protonolysis reaction Al(CH₃)₃(g) + PH₃(g) → Al(CH₃)₂(PH₂)(g) + CH₄(g) by transition-state theory with Eckart tunneling on ωB97M-V//ωB97X-D3(BJ) (remark: this method missed its lab check on rates) => log10 of the bimolecular rate constant in cm³/(molecule·s) at 100 °C (high-pressure limit) -26.5, log10 of the bimolecular rate constant in cm³/(molecule·s) at 200 °C (high-pressure limit) -23.7, log10 of the bimolecular rate constant in cm³/(molecule·s) at 300 °C (high-pressure limit) -21.9, log10 of the bimolecular rate constant in cm³/(molecule·s) at 400 °C (high-pressure limit) -20.5
ligand-exchange pathway from BBr₃ + SiH(CH₃)₃ to BHBr₂ + SiBr(CH₃)₃ in the gas phase by transition-state theory with Eckart tunneling on PW6B95-D3(BJ)//ωB97X-D3(BJ) (remark: not checked against measurements) => log10 of the bimolecular rate constant in cm³/(molecule·s) at 100 °C (high-pressure limit) -20.4, log10 of the bimolecular rate constant in cm³/(molecule·s) at 200 °C (high-pressure limit) -19.2, log10 of the bimolecular rate constant in cm³/(molecule·s) at 300 °C (high-pressure limit) -18.4, log10 of the bimolecular rate constant in cm³/(molecule·s) at 400 °C (high-pressure limit) -17.8
the gas-phase protolysis MoO2(OH)Br + H2O → MoO2(OH)2 + HBr by transition-state theory with Eckart tunneling on PBE0-D3(BJ)//ωB97X-D3(BJ) (remark: the same calculation in ωB97M-V missed its lab check on rates) => log10 of the bimolecular rate constant in cm³/(molecule·s) at 100 °C (high-pressure limit) -19.9, log10 of the bimolecular rate constant in cm³/(molecule·s) at 200 °C (high-pressure limit) -18.6, log10 of the bimolecular rate constant in cm³/(molecule·s) at 300 °C (high-pressure limit) -17.7, log10 of the bimolecular rate constant in cm³/(molecule·s) at 400 °C (high-pressure limit) -17.1
the gas-phase abstraction Ni(dmap)2 + OH → Ni(CH3N(CH2)CH2CH(CH3)O)(dmap) + H2O, dmap: 1-dimethylamino-2-propoxide by transition-state theory with Eckart tunneling on ωB97M-V//ωB97X-D3(BJ) (ωB97X-V for some structures) (remark: not checked against measurements; overstated, as the saddle lies below the reactants) => log10 of the bimolecular rate constant in cm³/(molecule·s) at 100 °C (high-pressure limit) -9.4, log10 of the bimolecular rate constant in cm³/(molecule·s) at 200 °C (high-pressure limit) -9.9, log10 of the bimolecular rate constant in cm³/(molecule·s) at 300 °C (high-pressure limit) -10.3, log10 of the bimolecular rate constant in cm³/(molecule·s) at 400 °C (high-pressure limit) -10.7
protonolysis reaction MoO₂Cl₂(g) + PH₃(g) → MoO₂(PH₂)Cl(g) + HCl(g) by transition-state theory with Eckart tunneling on ωB97M-V//ωB97X-D3(BJ) (remark: this method missed its lab check on rates) => log10 of the bimolecular rate constant in cm³/(molecule·s) at 100 °C (high-pressure limit) -30.8, log10 of the bimolecular rate constant in cm³/(molecule·s) at 200 °C (high-pressure limit) -27.0, log10 of the bimolecular rate constant in cm³/(molecule·s) at 300 °C (high-pressure limit) -24.5, log10 of the bimolecular rate constant in cm³/(molecule·s) at 400 °C (high-pressure limit) -22.8
protonolysis reaction In(CH₃)₃(g) + CH₃CH₂OH(g) → In(CH₃CH₂O)(CH₃)₂(g) + CH₄(g) by transition-state theory with Eckart tunneling on r2SCAN-D4//ωB97X-D3(BJ) (remark: the same calculation in ωB97M-V missed its lab check on rates) => log10 of the bimolecular rate constant in cm³/(molecule·s) at 100 °C (high-pressure limit) -16.6, log10 of the bimolecular rate constant in cm³/(molecule·s) at 200 °C (high-pressure limit) -16.3, log10 of the bimolecular rate constant in cm³/(molecule·s) at 300 °C (high-pressure limit) -16.1, log10 of the bimolecular rate constant in cm³/(molecule·s) at 400 °C (high-pressure limit) -15.9
gas-phase protonolysis AlH(CH₃)₂ + CH₃C(O)OH → AlH(CH₃C(O)O)(CH₃) + CH₄ by transition-state theory with Eckart tunneling on ωB97M-V//ωB97X-D3(BJ) (remark: this method missed its lab check on rates; in ωB97M-V at 300 °C it's limited by collisions, so only an upper bound; overstated, as the saddle lies below the reactants) => log10 of the bimolecular rate constant in cm³/(molecule·s) at 100 °C (high-pressure limit) -9.4, log10 of the bimolecular rate constant in cm³/(molecule·s) at 200 °C (high-pressure limit) -9.3, log10 of the bimolecular rate constant in cm³/(molecule·s) at 300 °C (high-pressure limit) -9.3, log10 of the bimolecular rate constant in cm³/(molecule·s) at 400 °C (high-pressure limit) -9.5
gas-phase oxidative addition Ir(C₂H₄)(acac) + CH₃OH → IrH(C₂H₄)(CH₃O)(acac), acac: acetylacetonate by transition-state theory with Eckart tunneling on r2SCAN-D4//ωB97X-D3(BJ) (remark: the same calculation in ωB97M-V missed its lab check on rates; overstated, as the saddle lies below the reactants; may be far slower at low pressure) => log10 of the bimolecular rate constant in cm³/(molecule·s) at 100 °C (high-pressure limit) -9.4, log10 of the bimolecular rate constant in cm³/(molecule·s) at 200 °C (high-pressure limit) -9.3, log10 of the bimolecular rate constant in cm³/(molecule·s) at 300 °C (high-pressure limit) -9.3, log10 of the bimolecular rate constant in cm³/(molecule·s) at 400 °C (high-pressure limit) -9.5
protonolysis reaction SiH₃N(CH₃)₂(g) + CH₃C(O)OH(g) → SiH₃OC(CH₃)(O)(g) + HN(CH₃)₂(g) by transition-state theory with Eckart tunneling on CCSD(T)//ωB97X-D3(BJ) (remark: the same calculation in ωB97M-V missed its lab check on rates; overstated, as the saddle lies below the reactants) => log10 of the bimolecular rate constant in cm³/(molecule·s) at 100 °C (high-pressure limit) -12.7, log10 of the bimolecular rate constant in cm³/(molecule·s) at 200 °C (high-pressure limit) -13.2, log10 of the bimolecular rate constant in cm³/(molecule·s) at 300 °C (high-pressure limit) -13.6, log10 of the bimolecular rate constant in cm³/(molecule·s) at 400 °C (high-pressure limit) -13.8
gas-phase insertion pathway from CoCl₂ + SiF₂ to Co(SiClF₂)Cl by transition-state theory with Eckart tunneling on PBE0-D3(BJ)//ωB97X-D3(BJ) (remark: the same calculation in ωB97M-V missed its lab check on rates; in ωB97M-V at 300 °C it's limited by collisions, so only an upper bound; overstated, as the saddle lies below the reactants; may be far slower at low pressure) => log10 of the bimolecular rate constant in cm³/(molecule·s) at 100 °C (high-pressure limit) -9.5, log10 of the bimolecular rate constant in cm³/(molecule·s) at 200 °C (high-pressure limit) -9.4, log10 of the bimolecular rate constant in cm³/(molecule·s) at 300 °C (high-pressure limit) -9.4, log10 of the bimolecular rate constant in cm³/(molecule·s) at 400 °C (high-pressure limit) -9.3
the gas-phase oxidative addition RhH(CO)3 + CH3OH → RhH2(CH3O)(CO)3 by transition-state theory with Eckart tunneling on CCSD(T)//ωB97X-D3(BJ) (remark: the same calculation in ωB97M-V missed its lab check on rates; may be far slower at low pressure; its basis overbinds saddles with such heavy atoms, so the barrier is probably too low) => log10 of the bimolecular rate constant in cm³/(molecule·s) at 100 °C (high-pressure limit) -34.3, log10 of the bimolecular rate constant in cm³/(molecule·s) at 200 °C (high-pressure limit) -30.2, log10 of the bimolecular rate constant in cm³/(molecule·s) at 300 °C (high-pressure limit) -27.4, log10 of the bimolecular rate constant in cm³/(molecule·s) at 400 °C (high-pressure limit) -25.4
protonolysis reaction Hf(OH)Cl₃(g) + H₂O(g) → Hf(OH)₂Cl₂(g) + HCl(g) by transition-state theory with Eckart tunneling on CCSD(T)//ωB97X-D3(BJ) (remark: the same calculation in ωB97M-V missed its lab check on rates; its basis overbinds saddles with such heavy atoms, so the barrier is probably too low) => log10 of the bimolecular rate constant in cm³/(molecule·s) at 100 °C (high-pressure limit) -15.8, log10 of the bimolecular rate constant in cm³/(molecule·s) at 200 °C (high-pressure limit) -15.1, log10 of the bimolecular rate constant in cm³/(molecule·s) at 300 °C (high-pressure limit) -14.7, log10 of the bimolecular rate constant in cm³/(molecule·s) at 400 °C (high-pressure limit) -14.3